## triclinic InGa$_3$TeSe$_3$ [P1], neutral Se on the Te site (site 1 of 2), 32-atom host supercell
optPBE-vdW results
theoretical largest E$_g$ near the Fermi energy: 0.506 eV
theoretical electronic gap between occupied and empty levels: 0.506 eV

## tetragonal Li$_2$PtF$_6$ (1 0 0) [P4$_2$/mnm], film thickness 7.0 Å
HISS results
theoretical min. direct gap: 1.343 eV

## NiAl3 [Pnma], Pb substituting for Al (3-fold site), 1 in 24
r2SCAN+SOC results
remark: doubtful: it includes the strain energy of another functional's geometry
ΔE$_{sub}$: 2.20 eV

## tetragonal Ru$_3$Pt$_2$NiAl$_2$ [P4/mmm]
GGA-PBEsol results
volume: 13.3 Å^3/atom

## Sc2Rh4Cu2B [I4/mmm], neutral Sc-on-Cu antisite, 36-atom cell, from the pure elements
HSE06 results
remark: doubtful: it includes the strain energy of another functional's geometry
formation enthalpy: -0.42 eV

## hexagonal Zr$_2$PbC (11$\bar{2}$0) [P6$_3$/mmc], film thickness 6.7 Å
r2SCAN+SOC results
density of states within about 0.2 eV of the Fermi energy: 0.637 states/eV per atom

## rhombohedral CaPuO$_4$ [R$\bar{3}$m]
PBEsol+U results
largest on-site spin moment: 2.701 μB

## CaPtGa2 [Cmcm], (010) surface, 10.1 Å film
r2SCAN+SOC results
density of states within about 0.2 eV of the Fermi energy: 0.467 states/eV per atom

## triclinic La$_6$AsP$_2$Te$_3$ [P$\bar{1}$], neutral native P interstitial, 36-atom host supercell
r2SCAN+SOC results
density of states within about 0.4 eV of the Fermi energy: 0.404 states/eV per atom

## hexagonal RbZnP (11$\bar{2}$0) [P$\bar{6}$m2], film thickness 12.2 Å
MACE-MPA-0 (machine-learned potential) results
specific surface energy: 0.42 J/m^2

## monoclinic Y$_3$Sc$_2$AlN$_6$ [C2/m]
r²SCAN results
remark: doubtful
electron band mass: 0.27 m0

## hexagonal Hf$_2$Al [P6$_3$/mmc]
HSE06 results
θ$_D$ from elastic constants: 307.3 K

## Pd2SnSe3 [P-3]
mBEEF results
density of states within about 0.4 eV of the Fermi energy: 0.478 states/eV per atom

## trigonal HgSbP [P3m1]
HSE06 results
density of states within about 0.2 eV of the Fermi energy: 0.248 states/eV per atom
Fermi velocity averaged over the Fermi surface: 10.75 10⁵ m/s

## orthorhombic HfZr$_2$Ni$_3$Ga$_3$ [Amm2]
PET-OMat-S (machine-learned potential) results
heat of formation: -0.65 eV/atom

## tetragonal CaRh$_4$P$_3$ [P4/mmm], Pt substituting for Rh, 1/16 substitution
AM05 results
density of states within about 0.4 eV of the Fermi energy: 0.401 states/eV per atom

## tetragonal BeHg$_3$S$_4$ (1 0 0) [I$\bar{4}$2m], film thickness 14.0 Å
HSE06 results
IP: 6.95 eV

## Cr5Mn, (100) film, about 13 Å thick ({100} on the underlying cubic axes)
r²SCAN results
remark: doubtful
total magnetic moment per atom: 0.59 μ_B/atom

## tetragonal Ta$_2$W$_2$VC$_5$ [I4/mmm], neutral O interstitial defect, 50-atom host supercell
r²SCAN results
remark: doubtful: the cells may differ in a second way, such as a distortion that only some of them made, so their differences needn't come from the stated change
density of states within about 0.4 eV of the Fermi energy: 0.408 states/eV per atom

## hexagonal PtAg$_{15}$ [P$\bar{6}$m2], neutral Ag vacancy (site 4 of 5), 32-atom supercell, Pt-rich conditions
GGA-PBEsol results
formation enthalpy: 0.90 eV

## rhombohedral LaAl$_3$S$_6$ [R3]
GGA-PBEsol results
remark: doubtful: the cell and its end members may not have kept one structure
La$_2$S$_3$–Al$_2$S$_3$ mixing energy (R$\bar{3}$c endmembers as reference): 73.14 meV per atom

## RuTlOCl$_4$, neutral Tl vacancy in a sheet, 28-atom host supercell
r2SCAN+SOC results
density of states within about 0.4 eV of the Fermi energy: 0.443 states/eV per atom

## YTaN2 [R-3m], (10-10) surface, 4.6 Å film
r2SCAN+SOC results
electron work function: 3.47 eV

## tetragonal Au$_5$Cu (1 1 0) [P4/mmm], film thickness 4.0 Å
AM05 results
theoretical electronic band gap: 0.00 eV

## cubic Ra$_2$LuSbO$_6$ [Fm$\bar{3}$m]
GGA-PBEsol results
theoretical largest E$_g$ near the Fermi energy: 3.238 eV
theoretical electronic gap between occupied and empty levels: 3.238 eV

## cubic perovskite BaNbO$_3$ [Pm$\bar{3}$m]
HSE06 results
remark: doubtful
density of states within about 0.4 eV of the Fermi energy: 0.247 states/eV per atom

## CaB12Sn [Fm-3m], N substituting for B, 1 in 48
rev-vdW-DF2 results
remark: doubtful: it includes the strain energy of another functional's geometry
ΔE$_{sub}$: 1.53 eV

## tetragonal Ti$_2$RuSi$_2$ [P4/mbm]
GGA-PBEsol results
density of states within about 0.2 eV of the Fermi energy: 0.646 states/eV per atom
shear modulus (VRH average): 107.3 GPa
E$_{VRH}$: 269.9 GPa
second-order elastic constant C$_{11}$: 340.8 GPa
second-order elastic constant C$_{12}$: 152.0 GPa
second-order elastic constant C$_{13}$: 125.4 GPa

## HfPd5Zn [P4/mmm]
r²SCAN results
density of states within about 0.4 eV of the Fermi energy: 0.479 states/eV per atom

## orthorhombic CrNiP (0 1 0) [Pnma], film thickness 5.2 Å
HSE06 results
remark: not the ground state; doubtful
electron work function: 4.65 eV

## MoGaO3 [C2/c], (010) surface, 9.1 Å film
GGA-PBEsol results
remark: not the ground state
largest on-site spin moment: 1.613 μB

## Be3HgTe2S2 [Cmm2]
r²SCAN results
heat of formation: -0.53 eV/atom